First-principles data

Formula, System, Functional, Cu-N distance in the transition state (breaking bond) [Å], Magnitude of the transition state's imaginary frequency (rigid slab) [cm-1], Net Bader charge on the adsorbate in the transition state [e], Zero-point correction to the forward barrier [eV]
the reaction CuO(dmap)* → CuO* + dmap* on Cu(111), dmap: 1-dimethylamino-2-propoxide, rev-vdW-DF2, 2.98, 45, -1.23, -0.06